Relaxed structures from a DFT study of these cases:
- P on Si's site with added H near the interface of HfSiO4 on Si(001)
- P on Si's site near the interface of HfSiO4 on Si(001)

They can include metastable forms and reference structures, such as a clean host or a free molecule. Learned potentials proposed many of the starting structures, and made any amorphous part.

A periodic cell (H5Hf19O88PSi122), relaxed in r2SCAN:
235
Lattice="10.8885 0 0 0 10.8885 0 -1.2979 0.0441 32.6726" pbc="T T T"
O 9.25 1.438 0.141
O 1.209 3.945 0.066
O 3.596 6.825 0.071
Si 4.83 5.782 0.433
Si 5.628 10.253 0.445
Si 0.254 5.232 0.454
Si 8.108 2.51 0.63
Si 7.436 8.66 0.623
Si 10.354 0.356 0.689
Si 2.285 2.893 0.748
Si 2.553 7.934 0.723
Si 9.331 4.191 1.733
Si 6.483 1.249 1.763
Si 6.455 6.884 1.795
Si 3.849 4.161 1.903
Si 3.844 9.539 1.854
Si 9.192 9.579 1.882
Si 1.045 1.422 2.045
Si 1.106 6.736 2.058
Si 7.892 5.499 3.09
Si 2.47 0.008 3.233
Si 5.195 2.696 3.151
Si 10.561 8.182 3.222
Si 7.857 0.036 3.278
Si 10.583 2.855 3.292
Si 5.127 8.162 3.284
Si 2.508 5.439 3.385
Si 6.565 4.097 4.5
Si 3.81 1.398 4.58
Si 9.225 1.434 4.603
Si 9.195 6.826 4.568
Si 1.082 9.534 4.57
Si 6.501 9.549 4.626
Si 1.084 4.113 4.689
Si 3.824 6.836 4.7
Si 10.611 0.038 5.919
Si 5.217 5.435 5.948
Si 5.15 0.045 5.971
Si 2.449 2.722 5.988
Si 7.88 2.78 5.957
Si 10.582 5.502 5.968
Si 2.426 8.208 5.989
Si 7.862 8.175 5.963
Si 1.074 1.365 7.334
Si 6.518 1.421 7.321
Si 3.826 4.102 7.316
Si 9.24 4.126 7.337
Si 1.063 6.847 7.332
Si 6.528 6.809 7.349
Si 3.792 9.571 7.343
Si 9.247 9.555 7.281
Si 7.879 0.021 8.639
Si 2.434 0.028 8.713
Si -0.283 2.749 8.682
Si 5.182 2.781 8.71
Si 2.458 5.481 8.658
Si 7.885 5.464 8.722
Si -0.297 8.208 8.672
Si 5.146 8.183 8.694
Si 3.822 1.404 10.042
Si 9.214 1.373 10.014
Si 1.111 4.119 10.019
Si 9.245 6.85 10.047
Si 1.06 9.542 10.05
Si 6.536 9.55 10.031
Si 6.503 4.155 10.121
Si 3.799 6.817 10.076
Si -0.304 0.029 11.371
Si 5.174 0.025 11.395
Si 7.84 2.695 11.398
Si 2.512 2.807 11.389
Si -0.268 5.473 11.365
Si 2.393 8.152 11.414
Si 7.907 8.222 11.412
Si 5.219 5.599 11.526
Si 1.115 1.399 12.621
Si 9.269 4.053 12.648
Si 3.734 9.591 12.713
Si 6.473 1.367 12.834
Si 3.86 4.158 12.814
Si 1.044 6.801 12.811
Si 9.248 9.58 12.781
Si 6.656 6.996 12.998
Si -0.222 2.73 13.933
Si 2.398 0.064 14.026
Si 7.918 5.301 14.054
P 5.008 8.331 14.125
Si 5.138 2.749 14.235
Si 2.452 5.474 14.171
H 7.41 7.834 14.201
Si -0.341 8.163 14.153
Si 7.827 10.862 14.169
Si 9.289 1.44 15.294
Si 1.057 4.031 15.418
Si 9.098 6.789 15.421
Si 1.116 9.562 15.401
Si 3.654 1.388 15.507
Si 3.823 6.908 15.506
Si 6.603 4.046 15.576
Si 6.479 9.455 15.604
Si -0.158 0.193 16.61
Si -0.486 5.295 16.593
Si 5.62 5.896 16.632
Si 8.355 2.967 16.805
Si 7.332 7.533 16.848
Si 2.708 8.547 16.821
Si 4.883 10.782 16.803
Si 2.001 2.44 16.884
O 9.367 4.194 17.259
O 0.879 1.274 17.362
O 3.832 9.64 17.516
H 9.96 10.335 17.634
O 0.356 6.14 17.697
H 5.159 5.601 18.013
O 5.361 0.794 18.096
O 8.206 2.031 18.103
O 2.062 8.2 18.282
O 2.365 2.975 18.367
O 7.588 7.544 18.476
Hf 0.573 7.155 19.319
O 3.143 0.637 19.605
Si 4.777 0.991 19.59
O -0.322 0.448 19.836
O 9.897 8.56 19.762
Hf 3.183 9.414 19.898
Hf 8.83 1.719 19.959
Hf 1.505 2.094 19.977
O 9.787 5.885 19.994
O -0.127 3.26 20.141
O 4.145 7.73 20.085
O 5.081 2.442 20.208
O 4.324 5.043 20.239
O 7.497 0.387 20.299
O 1.936 6.252 20.34
Hf 8.217 7.293 20.342
O 1.257 9.21 20.342
O 8.308 3.633 20.447
Si -0.244 9.837 20.504
O 5.189 10.535 20.468
Si 9.698 4.388 20.711
Si 3.512 6.367 20.735
Si 4.237 3.613 20.994
O 2.696 3.163 21.086
O 7.584 8.987 21.262
Si 6.609 10.363 21.439
O 7.031 6.226 21.644
O 1.379 0.944 21.884
O 9.327 1.659 22.107
O 3.161 9.757 22.051
O -0.64 9.901 22.067
O 9.953 4.732 22.284
O 3.629 6.565 22.315
O 9.283 7.36 22.331
O 4.901 3.873 22.486
O 5.729 9.245 22.605
Si 2.658 0.293 22.713
O 6.905 0.57 22.651
O 3.829 1.348 22.916
Si 8.013 1.668 23.122
Si 9.654 6.037 23.208
Hf 7.344 8.002 23.188
Hf -0.191 0.39 23.312
Hf 6.543 5.04 23.318
Hf 4.129 8.189 23.327
O 7.333 3.111 23.367
O 5.736 6.966 23.901
O 8.242 5.901 24.042
O 2.077 7.992 24.016
O 1.845 10.897 24.101
Hf 4.569 2.68 24.191
O 0.036 6.189 24.171
O 8.897 0.992 24.351
O 7.841 9.138 24.654
Si 1.338 6.817 24.874
O 5.675 1.307 25.012
O -0.24 10.017 24.954
O 5.615 4.384 25.16
O 2.434 5.66 25.203
O 3.97 9.208 25.166
O 3.008 3.111 25.323
Hf 1.741 9.43 25.724
Hf 8.858 10.317 25.797
Si 2.524 4.387 26.202
O 0.96 7.675 26.196
Si 5.907 1.099 26.576
Si 4.526 9.269 26.692
O 7.442 0.677 26.917
O -1.058 1.175 26.948
O 1.065 4.275 26.929
O 5.656 8.169 27.067
O 5.053 10.735 27.079
Hf 5.708 4.425 27.205
O 1.202 10.628 27.215
O 5.625 2.496 27.301
O 3.585 4.611 27.439
O 8.978 9.168 27.404
O 3.158 9.098 27.525
O 7.625 4.72 27.729
Si 0.207 0.776 27.818
O 1.131 2.016 28.394
O 5.186 6.145 28.64
Si 5.8 7.651 28.623
Hf 8.405 1.098 28.676
Hf 0.599 4.097 28.777
O 9.568 3.21 28.881
Si 8.473 8.89 28.905
Si 8.646 4.604 28.98
O 7.384 7.677 29.001
O 3.538 0.845 29.06
O -0.922 5.614 29.054
O -0.591 0.302 29.183
O 5.251 3.809 29.544
O 7.839 10.267 29.464
Si 2.31 1.697 29.576
O 1.62 5.719 29.637
O 4.906 8.567 29.59
Hf 3.681 5.046 29.698
Hf 3.348 9.778 29.667
O 7.174 2.077 29.784
O -1.086 8.51 29.822
O 2.409 3.31 29.889
O 1.615 8.776 29.925
O 7.724 4.556 30.324
Si 6.55 3.404 30.428
Hf 0.179 7.019 30.397
O 1.575 0.673 30.608
Hf 0.194 10.104 30.741
O 3.978 5.393 31.587
O 3.848 10.264 31.566
O -0.947 6.103 31.72
H 6.563 8.299 31.927
O 6.117 3.199 31.963
O -1.042 10.798 32.046
O 0.404 8.43 32.059
H 1.692 2.233 32.331

A periodic cell (H5Hf19O88PSi122), relaxed in r2SCAN:
235
Lattice="10.8885 0 0 0 10.8885 0 -1.2979 0.0441 32.6726" pbc="T T T"
O 1.226 3.924 0.05
O 9.257 1.413 0.13
O 3.61 6.803 0.071
Si 0.269 5.208 0.445
Si 4.843 5.758 0.427
Si 5.644 10.229 0.433
Si 8.118 2.487 0.625
Si 7.451 8.632 0.603
Si 10.362 0.333 0.68
Si 2.299 2.868 0.731
Si 2.566 7.912 0.715
Si 9.35 4.162 1.722
Si 6.5 1.218 1.756
Si 6.477 6.852 1.775
Si 3.864 9.509 1.846
Si 3.865 4.13 1.888
Si 9.207 9.548 1.866
Si 1.061 1.395 2.028
Si 1.125 6.707 2.051
Si 5.209 2.664 3.138
Si 7.91 5.468 3.075
Si 10.577 8.152 3.208
Si 2.485 10.867 3.215
Si 10.602 2.824 3.278
Si 5.152 8.123 3.264
Si 7.876 10.889 3.266
Si 2.528 5.405 3.371
Si 6.586 4.061 4.483
Si 3.826 1.362 4.563
Si 9.249 1.397 4.587
Si 9.214 6.793 4.553
Si 1.102 9.503 4.554
Si 6.526 9.5 4.605
Si 1.105 4.076 4.672
Si 3.853 6.798 4.681
Si 7.899 2.739 5.936
Si 5.242 5.396 5.933
Si 10.601 5.464 5.944
Si 5.164 10.876 5.935
Si 10.636 10.895 5.908
Si 2.465 2.684 5.973
Si 7.891 8.141 5.957
Si 2.455 8.174 5.96
Si 1.097 1.328 7.329
Si 6.539 1.345 7.269
Si 3.849 4.057 7.295
Si 9.265 4.083 7.312
Si 1.092 6.811 7.291
Si 6.555 6.769 7.333
Si 3.81 9.532 7.331
Si 9.282 9.522 7.277
Si 5.192 2.675 8.644
Si 2.47 5.446 8.622
Si -0.235 8.176 8.647
Si 7.897 10.87 8.626
Si -0.265 2.712 8.671
Si 7.919 5.422 8.696
Si 5.175 8.147 8.676
Si 2.454 10.873 8.712
Si 3.846 1.347 10.045
Si 9.232 1.334 10.005
Si 6.539 4.018 10.01
Si 1.136 4.088 9.996
Si 3.802 6.786 10.034
Si 9.312 6.814 9.997
Si 6.565 9.505 10.025
Si 1.102 9.498 10.071
Si 5.165 5.375 11.329
Si -0.221 5.455 11.35
Si 7.874 2.666 11.402
Si 2.511 2.76 11.368
Si 7.956 8.147 11.358
Si -0.311 10.867 11.366
Si 5.216 10.868 11.409
Si 2.463 8.128 11.456
Si 1.069 1.407 12.599
Si 9.283 4.077 12.64
Si 6.644 6.646 12.587
Si 6.495 1.345 12.838
Si 3.851 4.101 12.81
Si 1.07 6.787 12.817
Si 9.236 9.525 12.788
Si 3.768 9.61 12.776
H 5.822 7.496 13.495
Si -0.229 2.748 13.931
Si 2.372 0.111 13.998
Si 7.912 5.34 14.015
Si 5.151 2.725 14.239
Si 2.49 5.476 14.178
Si -0.307 8.169 14.164
Si 7.83 10.833 14.188
P 4.591 8.795 14.725
Si 9.3 1.426 15.287
Si 1.063 4.051 15.415
Si 9.088 6.816 15.409
Si 1.157 9.578 15.393
Si 3.648 1.385 15.514
Si 6.621 4.055 15.546
Si 3.798 6.87 15.632
Si 6.488 9.555 15.762
Si -0.142 0.184 16.599
Si -0.495 5.315 16.578
Si 5.642 5.868 16.658
Si 8.364 2.962 16.787
Si 2.755 8.594 16.837
Si 1.998 2.454 16.893
Si 7.319 7.537 16.862
Si 4.868 10.834 16.89
O 9.38 4.192 17.229
O 0.885 1.276 17.339
H 9.978 10.334 17.631
O 0.306 6.205 17.672
O 3.843 9.688 17.656
H 5.249 5.526 18.05
O 5.288 0.924 18.147
O 8.2 2.052 18.099
O 2.011 8.314 18.295
O 2.335 2.993 18.381
O 7.614 7.552 18.474
Hf 0.554 7.216 19.302
O 3.104 0.695 19.681
Si 4.734 1.056 19.652
O 9.879 8.606 19.773
O -0.33 0.488 19.851
Hf 3.149 9.456 19.88
Hf 8.817 1.756 19.966
Hf 1.487 2.144 20.018
O 9.776 5.922 19.999
O 4.119 7.777 20.09
O -0.154 3.299 20.15
O 7.493 0.418 20.308
O 5.054 2.496 20.283
O 4.306 5.092 20.255
O 1.915 6.288 20.303
O 8.286 3.672 20.442
Hf 8.212 7.324 20.358
O 1.235 9.239 20.396
Si -0.261 9.877 20.525
O 5.174 10.583 20.485
Si 9.674 4.428 20.716
Si 3.48 6.414 20.731
Si 4.203 3.677 21.036
O 2.659 3.237 21.119
O 7.562 9.016 21.262
Si 6.594 10.397 21.442
O 7.023 6.255 21.652
O 1.357 0.993 21.918
O 9.307 1.705 22.119
O 3.148 9.801 22.075
O -0.676 9.95 22.083
O 9.919 4.767 22.291
O 3.573 6.612 22.313
O 9.267 7.397 22.342
O 4.864 3.941 22.525
O 5.713 9.278 22.611
Si 2.644 0.332 22.734
O 6.892 0.597 22.658
O 3.811 1.395 22.929
Si 7.992 1.699 23.132
Si 9.634 6.072 23.219
Hf 7.317 8.038 23.192
Hf -0.208 0.431 23.33
Hf 6.526 5.081 23.332
Hf 4.096 8.231 23.316
O 7.291 3.134 23.378
O 5.708 6.993 23.89
O 2.052 8.02 24.028
O 1.832 0.045 24.123
O 8.225 5.94 24.056
Hf 4.578 2.707 24.206
O 0.02 6.21 24.178
O 8.877 1.025 24.363
O 7.816 9.163 24.666
Si 1.319 6.838 24.884
O 5.672 1.315 25.02
O -0.254 10.045 24.963
O 5.615 4.415 25.181
O 2.418 5.682 25.214
O 3.956 9.225 25.167
O 3.011 3.134 25.332
Hf 1.728 9.448 25.727
Hf 8.842 10.34 25.8
Si 2.518 4.407 26.208
O 0.943 7.695 26.207
Si 5.897 1.108 26.584
Si 4.522 9.273 26.689
O 7.434 0.697 26.93
O 1.06 4.281 26.935
O -1.062 1.185 26.958
O 5.648 8.168 27.061
O 5.055 10.735 27.081
Hf 5.706 4.435 27.215
O 1.196 10.627 27.237
O 5.601 2.506 27.304
O 3.577 4.629 27.448
O 8.972 9.189 27.407
O 3.157 9.103 27.528
O 7.625 4.715 27.737
Si 0.2 0.781 27.827
O 1.131 2.018 28.396
O 5.19 6.148 28.646
Si 5.799 7.656 28.619
Hf 8.401 1.1 28.687
Hf 0.597 4.094 28.781
O 9.566 3.208 28.895
Si 8.47 8.897 28.906
Si 8.644 4.601 28.988
O 7.384 7.682 28.994
O 3.547 0.85 29.055
O -0.926 5.613 29.056
O -0.595 0.309 29.194
O 5.247 3.811 29.55
O 7.836 10.269 29.477
Si 2.317 1.696 29.571
O 1.618 5.715 29.64
O 4.908 8.573 29.586
Hf 3.678 5.048 29.692
Hf 3.347 9.781 29.656
O 7.167 2.078 29.788
O -1.086 8.509 29.817
O 2.409 3.308 29.892
O 1.618 8.765 29.92
O 7.721 4.557 30.333
Si 6.545 3.405 30.433
Hf 0.176 7.012 30.39
O 1.588 0.657 30.595
Hf 0.203 10.092 30.731
O 3.99 5.378 31.582
O 3.855 10.256 31.559
O -0.942 6.088 31.718
H 6.58 8.274 31.907
O 6.118 3.189 31.969
O -1.031 10.776 32.041
O 0.414 8.413 32.056
H 1.706 2.207 32.315

A periodic cell (H5Hf19O88PSi122), relaxed in r2SCAN:
235
Lattice="10.8885 0 0 0 10.8885 0 -1.2979 0.0441 32.6726" pbc="T T T"
O 9.246 1.433 0.139
O 1.204 3.941 0.064
O 3.593 6.819 0.069
Si 4.827 5.776 0.431
Si 5.627 10.25 0.439
Si 0.251 5.229 0.451
Si 8.105 2.506 0.629
Si 7.434 8.655 0.618
Si 10.352 0.351 0.685
Si 2.281 2.888 0.745
Si 2.551 7.93 0.72
Si 9.327 4.187 1.729
Si 6.48 1.243 1.76
Si 6.452 6.878 1.789
Si 3.843 9.535 1.848
Si 3.845 4.155 1.899
Si 9.19 9.574 1.878
Si 1.042 1.417 2.042
Si 1.103 6.732 2.056
Si 5.19 2.69 3.148
Si 7.887 5.494 3.086
Si 10.558 8.177 3.219
Si 2.466 10.889 3.227
Si 7.855 0.03 3.274
Si 10.579 2.85 3.286
Si 5.125 8.156 3.276
Si 2.505 5.433 3.381
Si 6.561 4.091 4.497
Si 3.805 1.39 4.575
Si 9.222 1.429 4.598
Si 9.19 6.822 4.564
Si 1.079 9.529 4.568
Si 6.499 9.538 4.618
Si 1.078 4.106 4.682
Si 3.821 6.834 4.692
Si 10.609 0.037 5.916
Si 5.214 5.435 5.94
Si 5.144 0.029 5.959
Si 2.441 2.714 5.981
Si 7.875 2.772 5.952
Si 10.573 5.493 5.959
Si 2.422 8.201 5.985
Si 7.862 8.173 5.964
Si 1.069 1.361 7.337
Si 6.515 1.398 7.302
Si 3.817 4.101 7.298
Si 9.235 4.118 7.333
Si 1.052 6.84 7.319
Si 6.526 6.805 7.346
Si 3.786 9.566 7.342
Si 9.248 9.558 7.282
Si 7.876 0.018 8.643
Si 2.434 5.466 8.643
Si 2.43 0.024 8.716
Si -0.292 2.743 8.686
Si 5.167 2.756 8.667
Si 7.889 5.464 8.718
Si -0.292 8.208 8.665
Si 5.149 8.184 8.689
Si 3.817 1.412 10.031
Si 9.209 1.373 10.029
Si 1.095 4.113 10.029
Si 3.765 6.819 10.039
Si 9.254 6.856 10.042
Si 6.533 9.552 10.038
Si 6.509 4.097 10.066
Si 1.062 9.534 10.058
Si 5.178 0.052 11.383
Si 7.841 2.703 11.423
Si 2.484 2.779 11.393
Si -0.266 5.49 11.372
Si 5.117 5.458 11.407
Si 2.401 8.152 11.432
Si 7.891 8.199 11.42
Si -0.322 10.895 11.379
Si 1.096 1.373 12.639
Si 9.241 4.114 12.668
Si 6.522 6.79 12.732
Si 3.78 9.592 12.691
Si 3.808 4.127 12.839
Si 1.055 6.799 12.83
Si 9.231 9.563 12.809
Si 6.477 1.367 12.857
H 6.322 9.327 13.052
Si -0.219 2.772 13.936
P 5.405 8.483 13.918
Si 2.414 0.035 14.037
Si 7.848 5.388 14.067
Si 5.144 2.759 14.246
Si 2.488 5.522 14.214
Si -0.324 8.18 14.167
Si 7.861 10.89 14.219
Si 9.317 1.475 15.305
Si 1.072 4.062 15.421
Si 9.088 6.828 15.43
Si 3.918 7.001 15.422
Si 1.126 9.561 15.438
Si 3.661 1.386 15.507
Si 6.581 4.084 15.602
Si 6.557 9.526 15.727
Si -0.142 0.216 16.623
Si -0.496 5.311 16.586
Si 5.584 5.93 16.655
Si 8.352 2.985 16.806
Si 2.743 8.51 16.812
Si 4.88 10.798 16.833
Si 2.012 2.46 16.893
Si 7.322 7.539 16.883
O 9.361 4.217 17.256
O 0.896 1.291 17.385
O 3.835 9.651 17.529
H 9.952 10.373 17.639
O 0.313 6.197 17.676
O 5.352 0.828 18.111
O 8.199 2.052 18.105
H 5.164 5.643 18.051
O 2.103 8.181 18.29
O 2.384 2.991 18.375
O 7.618 7.53 18.498
Hf 0.584 7.173 19.317
O 3.146 0.646 19.622
Si 4.777 1.003 19.611
O -0.32 0.457 19.839
O 9.905 8.566 19.77
Hf 3.194 9.413 19.88
Hf 8.833 1.728 19.961
Hf 1.512 2.1 19.979
O 9.808 5.89 20.01
O -0.121 3.265 20.146
O 4.155 7.735 20.115
O 5.087 2.45 20.234
O 7.506 0.388 20.301
O 4.329 5.049 20.253
O 1.938 6.254 20.338
O 1.264 9.223 20.322
Hf 8.236 7.289 20.364
O 8.318 3.643 20.453
Si -0.237 9.847 20.504
O 5.197 10.537 20.469
Si 9.71 4.393 20.723
Si 3.51 6.369 20.747
Si 4.236 3.621 21.009
O 2.696 3.17 21.094
O 7.593 8.988 21.271
Si 6.616 10.364 21.441
O 7.039 6.226 21.657
O 1.381 0.951 21.886
O 3.161 9.759 22.049
O 9.33 1.662 22.107
O -0.625 9.903 22.068
O 9.955 4.733 22.298
O 3.615 6.56 22.329
O 9.288 7.362 22.349
O 4.897 3.881 22.501
O 5.732 9.248 22.608
Si 2.661 0.294 22.711
O 6.91 0.572 22.652
O 3.832 1.351 22.917
Si 8.016 1.671 23.123
Si 9.655 6.037 23.224
Hf 7.34 8.006 23.197
Hf -0.186 0.396 23.314
Hf 6.545 5.042 23.328
Hf 4.123 8.193 23.321
O 7.334 3.113 23.37
O 5.732 6.968 23.902
O 2.074 7.995 24.02
O 8.243 5.901 24.056
O 1.848 10.901 24.101
Hf 4.568 2.68 24.197
O 0.037 6.186 24.187
O 8.901 0.996 24.352
O 7.837 9.142 24.663
Si 1.34 6.819 24.882
O 5.676 1.305 25.015
O -0.237 10.021 24.955
O 5.617 4.383 25.168
O 2.438 5.664 25.211
O 3.972 9.208 25.163
O 3.006 3.112 25.328
Hf 1.743 9.433 25.723
Hf 8.861 10.322 25.797
Si 2.524 4.388 26.205
O 0.964 7.679 26.203
Si 5.909 1.097 26.578
Si 4.53 9.265 26.689
O 7.445 0.682 26.918
O -1.055 1.178 26.949
O 1.065 4.276 26.932
O 5.655 8.162 27.064
O 5.062 10.727 27.08
Hf 5.709 4.421 27.209
O 1.205 10.628 27.219
O 5.62 2.493 27.304
O 3.585 4.609 27.445
O 8.98 9.172 27.405
O 3.162 9.098 27.523
O 7.626 4.715 27.733
Si 0.209 0.776 27.818
O 1.133 2.016 28.394
O 5.188 6.142 28.644
Si 5.801 7.649 28.622
Hf 8.407 1.099 28.677
Hf 0.6 4.095 28.779
O 9.569 3.208 28.886
Si 8.473 8.891 28.904
Si 8.647 4.601 28.984
O 7.385 7.678 28.999
O 3.54 0.845 29.058
O -0.922 5.612 29.056
O -0.589 0.303 29.183
O 5.25 3.807 29.545
O 7.84 10.268 29.466
Si 2.313 1.696 29.575
O 1.62 5.717 29.638
O 4.908 8.566 29.587
Hf 3.681 5.045 29.696
Hf 3.349 9.777 29.66
O 7.174 2.075 29.785
O -1.085 8.51 29.82
O 2.409 3.309 29.892
O 1.616 8.773 29.924
O 7.724 4.554 30.328
Si 6.549 3.401 30.428
Hf 0.179 7.018 30.394
O 1.578 0.67 30.606
Hf 0.196 10.102 30.738
O 3.978 5.389 31.587
O 3.849 10.262 31.561
O -0.948 6.101 31.719
H 6.561 8.294 31.923
O 6.114 3.195 31.963
O -1.041 10.795 32.043
O 0.403 8.428 32.057
H 1.687 2.228 32.327

A periodic cell (H5Hf19O88PSi122, charge +1, net moment 1 μB), relaxed in r2SCAN:
235
Lattice="10.8885 0 0 0 10.8885 0 -1.2979 0.0441 32.6726" pbc="T T T"
O 9.253 1.422 0.133
O 1.221 3.929 0.051
O 3.61 6.81 0.074
Si 0.266 5.215 0.443
Si 4.841 5.765 0.427
Si 5.642 10.237 0.436
Si 8.113 2.495 0.623
Si 7.449 8.64 0.602
Si 10.358 0.342 0.679
Si 2.296 2.874 0.729
Si 2.563 7.919 0.715
Si 9.346 4.171 1.719
Si 6.496 1.226 1.755
Si 6.474 6.861 1.774
Si 3.861 9.517 1.846
Si 3.861 4.137 1.887
Si 9.204 9.556 1.865
Si 1.058 1.403 2.028
Si 1.121 6.714 2.049
Si 5.206 2.672 3.135
Si 7.907 5.477 3.072
Si 10.574 8.161 3.205
Si 2.483 10.875 3.213
Si 7.873 0.01 3.263
Si 10.598 2.834 3.274
Si 5.149 8.132 3.262
Si 2.524 5.413 3.368
Si 6.582 4.07 4.479
Si 9.211 6.803 4.548
Si 3.823 1.371 4.561
Si 9.246 1.407 4.582
Si 1.099 9.511 4.551
Si 6.523 9.511 4.602
Si 1.101 4.085 4.668
Si 3.848 6.807 4.677
Si 10.633 0.016 5.901
Si 7.897 2.749 5.931
Si 5.238 5.405 5.926
Si 10.597 5.473 5.939
Si 5.162 10.887 5.933
Si 2.461 2.693 5.968
Si 2.451 8.182 5.957
Si 7.887 8.151 5.951
Si 1.092 1.338 7.322
Si 6.541 1.357 7.268
Si 3.846 4.067 7.287
Si 9.262 4.093 7.307
Si 1.089 6.816 7.288
Si 6.55 6.78 7.324
Si 3.806 9.543 7.323
Si 9.279 9.532 7.268
Si 5.19 2.691 8.637
Si 2.464 5.447 8.619
Si -0.239 8.187 8.637
Si 7.902 10.882 8.622
Si -0.268 2.721 8.666
Si 7.913 5.435 8.688
Si 5.17 8.159 8.664
Si 2.45 10.886 8.703
Si 9.235 1.346 10.006
Si 3.84 1.365 10.031
Si 6.54 4.032 10.007
Si 1.13 4.091 9.998
Si 3.794 6.801 10.019
Si 9.308 6.82 9.988
Si 6.557 9.52 10.01
Si 1.096 9.511 10.058
Si 5.141 5.385 11.324
Si -0.23 5.463 11.346
Si 7.96 8.177 11.346
Si 7.874 2.679 11.4
Si 2.509 2.763 11.371
Si 2.446 8.13 11.438
Si -0.305 10.877 11.366
Si 5.218 10.895 11.389
Si 6.724 6.58 12.514
Si 1.1 1.381 12.614
Si 9.296 4.071 12.644
Si 3.773 9.613 12.734
Si 6.49 1.361 12.831
Si 3.841 4.111 12.816
Si 1.06 6.795 12.809
Si 9.238 9.541 12.789
H 5.847 7.556 13.531
Si -0.206 2.741 13.933
Si 2.403 0.08 14.029
Si 7.922 5.33 14.041
Si 5.151 2.741 14.235
Si 2.472 5.488 14.175
Si -0.32 8.168 14.157
Si 7.835 10.86 14.178
P 4.887 8.541 14.416
Si 9.293 1.451 15.288
Si 1.055 4.064 15.428
Si 9.077 6.833 15.42
Si 1.123 9.578 15.401
Si 3.646 1.414 15.514
Si 6.598 4.071 15.567
Si 3.785 6.912 15.605
Si 6.492 9.573 15.746
Si -0.164 0.2 16.606
Si -0.506 5.327 16.593
Si 5.615 5.897 16.668
Si 8.352 2.973 16.804
Si 1.986 2.464 16.907
Si 7.309 7.551 16.878
Si 2.685 8.591 16.869
Si 4.849 10.85 16.872
O 9.363 4.208 17.238
O 0.874 1.283 17.335
O 3.818 9.682 17.546
H 9.958 10.342 17.632
O 0.306 6.217 17.675
O 5.314 0.875 18.145
O 8.202 2.042 18.099
H 5.191 5.567 18.052
O 2.005 8.279 18.313
O 2.339 2.984 18.392
O 7.604 7.559 18.482
Hf 0.542 7.188 19.34
Si 4.745 1.032 19.65
O 3.114 0.669 19.654
O 9.876 8.591 19.78
O -0.33 0.465 19.853
Hf 8.817 1.732 19.977
Hf 1.492 2.133 20.04
O 9.774 5.904 20.002
Hf 3.153 9.45 19.97
O 4.122 7.762 20.061
O -0.145 3.285 20.157
O 7.479 0.403 20.308
O 5.058 2.478 20.265
O 4.319 5.074 20.252
O 1.927 6.269 20.312
O 8.289 3.652 20.438
Hf 8.203 7.309 20.377
O 1.229 9.209 20.41
Si -0.266 9.859 20.538
O 5.169 10.564 20.497
Si 9.674 4.408 20.724
Si 3.498 6.4 20.727
Si 4.221 3.661 21.037
O 2.675 3.221 21.124
O 7.566 9.006 21.276
Si 6.595 10.382 21.46
O 7.02 6.243 21.657
O 1.367 0.973 21.915
O 9.309 1.686 22.113
O 3.148 9.79 22.086
O -0.675 9.936 22.094
O 9.918 4.751 22.296
O 3.603 6.613 22.303
O 9.273 7.381 22.335
O 4.881 3.92 22.523
O 5.714 9.264 22.621
O 6.895 0.591 22.665
Si 2.648 0.328 22.752
O 3.82 1.384 22.926
Si 8.001 1.689 23.136
Si 9.642 6.061 23.221
Hf 7.33 8.024 23.211
Hf -0.204 0.414 23.346
O 7.318 3.131 23.381
Hf 6.535 5.058 23.352
Hf 4.12 8.206 23.354
O 5.719 6.982 23.915
O 2.071 8.01 24.035
O 1.834 0.041 24.134
O 8.232 5.941 24.059
Hf 4.566 2.7 24.222
O 0.032 6.207 24.169
O 8.89 1.017 24.364
O 7.822 9.167 24.666
Si 1.329 6.83 24.887
O 5.662 1.309 25.025
O -0.251 10.034 24.969
O 5.613 4.401 25.177
O 2.425 5.671 25.21
O 3.964 9.232 25.178
O 2.999 3.123 25.34
Hf 1.736 9.438 25.748
Hf 8.847 10.336 25.816
Si 2.513 4.401 26.214
O 0.948 7.684 26.209
Si 5.898 1.106 26.591
Si 4.526 9.275 26.703
O 7.438 0.7 26.928
O 1.053 4.286 26.937
O -1.061 1.18 26.956
O 5.648 8.165 27.068
O 5.062 10.733 27.099
Hf 5.703 4.434 27.229
O 1.189 10.62 27.245
O 5.603 2.506 27.305
O 3.575 4.626 27.45
O 8.967 9.177 27.411
O 3.154 9.103 27.529
O 7.621 4.719 27.74
Si 0.199 0.782 27.831
O 1.131 2.02 28.394
Si 5.796 7.655 28.628
Hf 8.399 1.106 28.691
O 5.184 6.149 28.65
Hf 0.593 4.096 28.784
O 9.562 3.211 28.895
Si 8.465 8.896 28.913
Si 8.642 4.605 28.992
O 7.379 7.681 29.006
O 3.545 0.851 29.055
O -0.927 5.616 29.059
O -0.598 0.316 29.198
O 5.247 3.814 29.544
O 7.833 10.272 29.475
Si 2.316 1.699 29.571
O 1.616 5.718 29.642
O 4.902 8.575 29.59
Hf 3.672 5.05 29.697
Hf 3.343 9.785 29.664
O 7.162 2.08 29.792
O -1.088 8.514 29.822
O 2.407 3.311 29.894
O 1.615 8.768 29.923
O 7.718 4.559 30.335
Si 6.542 3.409 30.433
Hf 0.175 7.018 30.39
O 1.587 0.66 30.595
Hf 0.199 10.097 30.733
O 3.989 5.381 31.585
O 3.851 10.263 31.564
O -0.946 6.096 31.719
H 6.577 8.281 31.906
O 6.111 3.196 31.969
O -1.033 10.784 32.043
O 0.411 8.42 32.059
H 1.703 2.211 32.315
